{"compound": "amino-functionalized (001) facet of monoclinic-phase HfO2, carrying 3.8 NH2 bridges and 3.8 OH bridges per nm²", "system": "intact adsorbed pyridine, coverage 0.95 × 10¹⁴ cm⁻²", "method": "r2SCAN on r2SCAN+rVV10 geometries", "remark": "the surface is metastable, as it has a lower form", "ΔE_vac (adsorbate-covered minus adsorbate-free surface) [eV]": -0.92}